Calculated properties

- trigonal NbMoS3Se [P3m1]: GFN1-xTB (tight binding) (remark: doubtful: it relaxed to a cell whose proportions differ from the given one's by over 8%) atomic volume 17.3 Å³/atom